Calculated properties

Crystal & System & Functional & Remark & std. dev. over atoms of the initial-state Si 2p BE shift [eV] \\
\hline
HfO$_{2}$/SiO$_{2}$ dielectric stack on the (001) surface of Si$_{0.75}$Ge$_{0.25}$ constrained in plane to the Si lattice constant & mean line of the regular Si atoms inside the amorphous SiO2 on the channel's upper face in a stack & PBEsol on HSE06 geometries & one small model of the interface; the alloy is an ordered stand-in; the frozen core made Si's shifts 12% too large in test molecules & 0.21 \\
amorphous SiO$_{2}$ film on a β-Ga$_{2}$O$_{3}$(001) substrate & mean line of the regular Si atoms inside the amorphous SiO2 in a stack & PBEsol on HSE06 geometries & one small model of the interface; the frozen core made Si's shifts 12% too large in test molecules & 0.17 \\
Si$_{3}$N$_{4}$-covered Si(111) & mean line of the regular Si atoms inside the amorphous Si3N4 in a stack & PBEsol on HSE06 geometries & one small model of the interface; the frozen core made Si's shifts 12% too large in test molecules & 0.29 \\